First-principles data

crystal	theory	remark	d_min(Sn–Pt) in charge state -2 [Å]	net atomic charge of Sn from Bader analysis, charge state -2 [e]
Se-site Sn in free-standing 1T-PtSe2 single layer	HSE06	such sites, shapes and spins missed their lab check	2.69	0.78